Calculated properties

Task: estimate the HSE06 result for C3A (Ca3Al2O6) (space group No. 161).
Answer: E_form -3.08 eV atom⁻¹
Measurements on Ca3Al2O6 (Pa-3) find a formation enthalpy of -3587.8 kJ/mol (298.15 K).